DFT results

1. CH3 adsorbed on Mo(110) with an I precoverage of 6.2 nm⁻², surface cell area 1.12 nm²: rev-vdW-DF2 shortest interfacial C–Mo bond, adsorbate C to surface Mo 2.24 Å, r_max(C–H), adsorbate-internal bonds 1.12 Å